Task: estimate the the learned potential PET-MAD (at r2SCAN's structures) result for intermetallic TaCuAl (Amm2).
Answer: ML-potential formation energy E_form -0.296 eV atom⁻¹, energy above the convex hull of other compositions from a machine-learning potential -4 meV/atom and ML-potential pressure P at the DFT lattice parameters -0.4 GPa

Task: estimate the the learned potential PET-MAD (at r2SCAN's structures) result for the strontium calcium phosphide Sr2CaP4 (Fdd2).
Answer: ML-potential formation energy E_form -1.133 eV atom⁻¹, energy above the convex hull of other compositions from a machine-learning potential 14 meV/atom and ML-potential pressure P at the DFT lattice parameters 0.1 GPa